Simulation summary

r2SCAN+rVV10 predicts that a perovskite superlattice with BaTiO₃ and BaZrO₃ layered parallel to the (110) plane (1 and 1 cation planes in turn, stress-free, space group P4mm) (remark: not checked against measurements) has a theoretical energy band gap of 2.85 eV.
DD-PBE0 on r2SCAN+rVV10 geometries gives TiO₂ in the anatase structure with Ti-site substitution of 1 C per 16 f.u. (stress-free, space group P1) (remark: not checked against measurements) a theoretical energy band gap of 3.62 eV.
rev-vdW-DF2 predicts that the van der Waals bilayer of monolayer GaSe-type AlSe on polar monolayer α-In₂Se₃-type Ga₂Se₃ (1×1 on 1×1 cells, the polar layer strained to fit, the polar layer's dipole towards GaSe-type AlSe, which lies on its fourfold side) (remark: not checked against measurements) has a theoretical energy band gap of 0.78 eV.
r2SCAN gives the tetragonal (P42/nmc) phase of Hf₀.₅Zr₀.₅O₂ with cation-site Sc on 6.25% of cation sites and anion-site Cl on 3.12% of anion sites (stress-free, one quasi-random Hf15Zr15Sc2O62Cl2 cell) (remark: not checked against measurements; the tetragonal cell is distorted, and is tetragonal only on average) a theoretical energy band gap (counting any defect levels) of 4.27 eV.
r2SCAN+rVV10 predicts that perovskite BaZrO3 with 1 La for Ba and 1 Na for Ba in 8 formula units (lowest arrangement found, stress-free, space group P-4m2) (remark: not checked against measurements) has a theoretical energy band gap of 3.94 eV.
LDA predicts that InS/SnSe₂ bilayer with InS in the GaSe structure on top, antiparallel, AbC BaaB stacking (sites lettered from the bottom, anions in capitals, strained to a common lattice) (remark: not checked against measurements) has a theoretical energy band gap of 0.67 eV.
HSE06 on r2SCAN+rVV10 geometries gives a 5-layer MoSe₂ film with layer sequence AbA CaC AbA BcB CaC (sites lettered from the bottom, anions in capitals) (remark: not checked against measurements) a theoretical energy band gap of 1.49 eV.
HSE06 on r2SCAN+rVV10 geometries predicts that perovskite SrZrO3 with 1 C for Zr in 8 formula units (stress-free, space group P1) (remark: not checked against measurements) has a theoretical energy band gap of 5.48 eV.
HSE06 on r2SCAN+rVV10 geometries predicts that the 180° domain wall on (010) in polar orthorhombic (Pca21) ZrO2 (with the tetragonal pattern reversed and the polar layers in register, which is locally Pbca) (remark: not checked against measurements) has a theoretical energy band gap (of a single domain, on the supercell's k-mesh) of 5.53 eV and a theoretical energy band gap (with the walls, on the supercell's k-mesh) of 5.48 eV.
HSE06 on r2SCAN+rVV10 geometries gives N-doped Pca2₁ ZrO₂ with N substituting on 3.12% of the anion sublattice and compensating O vacancies on 1.56% of O sites ((001) film at 0% biaxial strain, Zr32O61N2 cell, uniform polarization reversal through the tetragonal structure) a theoretical energy band gap (at the transition state) of 4.74 eV.
PBEsol with spin-orbit coupling predicts that single-layer AlGaSSe₂ with the α-In₂Se₃ structure, layer sequence Se–Al–S–Ga–Se from the bottom (relaxed from a polar start, fourfold metal below and sixfold above) (remark: not checked against measurements; another form is lower than the polar one) has a theoretical energy band gap of 1.16 eV.
HSE06 on r2SCAN+rVV10 geometries predicts that antipolar orthorhombic (Pbca) ZrO2 with Sr on 6.25% of the cation sites and W on 6.25% of the cation sites (stress-free, one quasi-random Zr28Sr2W2O64 cell) (remark: not checked against measurements) has a theoretical energy band gap (counting any defect levels) of 3.87 eV.
HSE06 on r2SCAN+rVV10 geometries gives a bilayer of ZrSSe (Se-Zr-S from the bottom) on PtSe2 in AbC AcB stacking (sites lettered from the bottom, anions in capitals, strained to a common lattice) (remark: not checked against measurements) a theoretical energy band gap of 0.98 eV.
HSE06 on r2SCAN+rVV10 geometries gives Hf₀.₅Zr₀.₅O₂:(Ca,Ta) in the polar Pca2₁ phase, on 3.12% and 6.25% of cation sites respectively (stress-free, one quasi-random Zr15Hf14Ta2CaO64 cell, uniform polarization reversal with oxygen crossing the cation planes, through Pbcm) a theoretical energy band gap (at the transition state) of 5.21 eV.
r2SCAN+rVV10 predicts that O-deficient, Ba-doped monoclinic Hf₀.₅Zr₀.₅O₂ (P21/c), 6.25% of cation sites holding Ba and 3.12% of O sites empty for charge neutrality (clamped to the polar phase's (111) plane at 0% biaxial strain, in its own lowest orientation, one quasi-random Hf15Zr15Ba2O62 cell) (remark: not checked against measurements) has a theoretical energy band gap (counting any defect levels) of 4.15 eV.
HSE06 predicts that O-deficient, Mg-doped monoclinic Hf₀.₇₅Zr₀.₂₅O₂ (P21/c), 3.12% of cation sites holding Mg and 1.56% of O sites empty for charge neutrality (stress-free, one quasi-random Hf23Zr8MgO63 cell) (remark: not checked against measurements) has a theoretical energy band gap (counting any defect levels) of 5.25 eV.